Calculated properties

| Formula | System | Method | Remark | Result |
|---|---|---|---|---|
| bare AlN(10-10) | surface Al atom (bonded to 3 N, and to F of the adsorbate; 0.1 Å below the adsorbate-free surface's top heavy atom; one of 2 alike) beside reacted SiF4 (split into F3Si (on Al and N) and F (on Al)), coverage 1.08 per nm² | PBEsol ΔSCF on r²SCAN+rVV10 geometries | its lab check passed, but had no case like this; other products may be lower | Al 2p3/2 relative binding energy (substrate line set to zero) 0.85 eV |
| hydroxylated α-Al2O3(0001), with 15.3 bridging OH per nm² | Al atom (in C3H9Al, which has no bond to the surface; bonded to 3 C) of the adsorbed product of the step O-SiMe3* + Al2Me6 → O-Al2Me5* + SiMe4 (earlier: SiMe3(NMe2) binds at O-H and loses NMe2 as HNMe2), coverage 0.73 per nm² | r²SCAN ΔSCF on r²SCAN+rVV10 geometries | not checked against measurements; the product may have lower forms | core-level Al 2p3/2 binding-energy shift (relative to Al bonded to 4 C in gaseous Al2Me6) -1.72 eV; initial-state part of the Al 2p3/2 shift (relative to Al bonded to 4 C in gaseous Al2Me6) -1.07 eV; final-state (screening) part of the Al 2p3/2 shift (relative to Al bonded to 4 C in gaseous Al2Me6) -0.65 eV |